First-principles data

CdHgSTe (P3m1), +1.5% biaxial strain in the (11-20) plane, other dimensions held by DFT (LDA) => lowest ω_opt(Γ) (< 0 if imaginary) 27.57 cm-1
V2CrCu (No. 123) by hybrid DFT (HSE06) => lowest ω_opt(Γ) (< 0 if imaginary) 143.2 cm-1
HfAu8 (No. 139) by MACE-MPA-0 (machine-learned potential) => lowest ω_opt(Γ) (< 0 if imaginary) 45.91 cm-1
Sn3ZrS3Se5 (Cm) by MACE-MPA-0+D3(BJ) (machine-learned potential) => lowest ω_opt(Γ) (< 0 if imaginary) 22.68 cm-1